{"formula": "monoclinic HfO2", "sg": "P21/c", "case": "Ti migration by the interstitial mechanism, path: the lowest for long-range travel along one line, charge +4", "xc": "DFT (r2SCAN)", "remark": "a rival form or path lies close; not checked against measurements", "migration energy Em at ΔV/V0 = -1.5% (hydrostatic) [eV]": 2.608, "migration energy Em at ΔV/V0 = +1.5% (hydrostatic) [eV]": 2.268, "diffusion barrier under uniaxial [100] loading, strain -1% [eV]": 2.513, "diffusion barrier under uniaxial [100] loading, strain +1% [eV]": 2.351}